{"formula": "SiH2Cl2* → SiH2Cl* + Cl* on Si-terminated NiSi2(111) with 8.7 Cl nm⁻² preadsorbed", "case": "slab cell with a surface area of 1.15 nm²", "xc": "rev-vdW-DF2", "remark": "this method missed its lab check on clean surfaces' barriers; the barrier may be too high, as the path starts above the reactants' lowest state; the surface itself rearranges; the layer rearranges into a higher form than its reference, and a lower one may exist; it binds differently on the clean surface", "TS energy shift, covered minus clean surface, gas-referenced [eV]": 2.59}
{"formula": "the reaction AlI3* → AlI2* + I* on Al/Co-terminated CoAl(110) precovered with 6.6 CO per nm²", "case": "0.91 nm² cell", "xc": "rev-vdW-DF2", "remark": "this method missed its lab check on clean surfaces' barriers; the saddle has no imaginary mode on a rigid slab; the layer rearranges into a higher form than its reference, and a lower one may exist; it binds differently on the clean surface", "TS energy shift, covered minus clean surface, gas-referenced [eV]": 2.51}
{"formula": "reaction Ru(tmm)(CO)3* → Ru(CH2C(CH)CH2)(CO)3* + H* on Al-terminated RuAl(100) precovered with 22.3 Ru per nm²", "case": "1.61 nm² cell, tmm: trimethylenemethane", "xc": "r2SCAN+rVV10//rev-vdW-DF2", "remark": "the same calculation in rev-vdW-DF2 missed its lab check on clean surfaces' barriers; the program warned about an electronic state; the search may have missed a lower arrangement of the layer; it binds differently on the clean surface", "TS energy shift, covered minus clean surface, gas-referenced [eV]": -4.96}
{"formula": "reaction Ta(CH3)3Cl2* + H* → Ta(CH3)2Cl2* + CH4* on Si-terminated TaSi2(10-12) precovered with 13.8 H per nm²", "case": "slab cell with a surface area of 1.53 nm²", "xc": "RPBE//rev-vdW-DF2", "remark": "the surface itself rearranges; the layer rearranges into a higher form than its reference, and a lower one may exist; it binds differently on the clean surface", "TS energy shift, covered minus clean surface, gas-referenced [eV]": 0.84}
{"formula": "reaction Ru(hfac)2(CO)2* → Ru(hfac)2(CO)* + CO* on Ru(0001) precovered with 12.6 Si per nm²", "case": "1.59 nm² cell, hfac: hexafluoroacetylacetonate", "xc": "RPBE//rev-vdW-DF2", "remark": "the layer has a lower arrangement that the search missed; the surface itself rearranges; the search may have missed a lower arrangement of the layer; it binds differently on the clean surface", "TS energy shift, covered minus clean surface, gas-referenced [eV]": 1.74}
{"formula": "dissociation of adsorbed H2O2 into adsorbed OOH and H on CO-precovered Rh(111) (9.9 CO per nm²)", "case": "slab cell with a surface area of 1.01 nm²", "xc": "optB88-vdW//rev-vdW-DF2", "remark": "the same calculation in rev-vdW-DF2 missed its lab check on clean surfaces' barriers; the clean surface's value is doubtful", "TS energy shift, covered minus clean surface, gas-referenced [eV]": 0.47}
{"formula": "surface reaction Co(CH2CHCH2)(CO)3* → Co(CH2CHCH)(CO)3* + H* on silicon-terminated CoSi2(111) precovered with 2.7 N(CH3)2/nm²", "case": "slab cell with a surface area of 1.49 nm²", "xc": "RPBE//rev-vdW-DF2", "remark": "it binds differently on the clean surface", "TS energy shift, covered minus clean surface, gas-referenced [eV]": 0.53}
{"formula": "Al(CH3)2Cl* → Al(CH3)Cl* + CH3* on Al-terminated Al3Ta(110) with 3.6 N(CH3)2 nm⁻² preadsorbed", "case": "slab cell with a surface area of 1.4 nm²", "xc": "RPBE//rev-vdW-DF2", "remark": "the layer rearranges into a higher form than its reference, and a lower one may exist; the clean surface was searched harder than the layer; the clean surface's value is doubtful", "TS energy shift, covered minus clean surface, gas-referenced [eV]": 1.84}
{"formula": "MoF6* + Al* → MoF5* + AlF* over Mo(321) at an Al precoverage of 5.4 per nm²", "case": "slab cell with a surface area of 1.11 nm²", "xc": "rev-vdW-DF2", "remark": "this method missed its lab check on clean surfaces' barriers; the clean surface's value is doubtful; further bonds break past the saddle", "TS energy shift, covered minus clean surface, gas-referenced [eV]": 0.70}
{"formula": "reaction Si3H8* → SiH3SiHSiH3* + H* on Ni-terminated δ-Ni2Si(100) (axes b < a < c) precovered with 13.4 Si per nm²", "case": "slab cell with a surface area of 1.05 nm²", "xc": "r2SCAN+rVV10//rev-vdW-DF2", "remark": "the same calculation in rev-vdW-DF2 missed its lab check on clean surfaces' barriers; it binds differently on the clean surface", "TS energy shift, covered minus clean surface, gas-referenced [eV]": 3.14}
{"formula": "HCl(ads) → Cl(ads) + H(ads) on Al/Rh-terminated RhAl(110) with a preadsorbed O coverage of 8.9 nm⁻²", "case": "slab cell with a surface area of 1.01 nm²", "xc": "RPBE//rev-vdW-DF2", "remark": "the saddle has no imaginary mode on a rigid slab; the surface itself rearranges; may include a further rebuilding of the surface; the clean surface's value is doubtful", "TS energy shift, covered minus clean surface, gas-referenced [eV]": -0.09}
{"formula": "decomposition of CH3CH2OH* to CH2CH2OH* + H* over Ir(111) in the presence of coadsorbed cyclopentadienyl (Cp) at 1.9 nm⁻²", "case": "slab cell with a surface area of 1.61 nm²", "xc": "r2SCAN+rVV10//rev-vdW-DF2", "remark": "the same calculation in rev-vdW-DF2 missed its lab check on clean surfaces' barriers; the layer has a lower arrangement that the search missed; it binds differently on the clean surface; the clean surface's cell may differ in width", "TS energy shift, covered minus clean surface, gas-referenced [eV]": 0.34}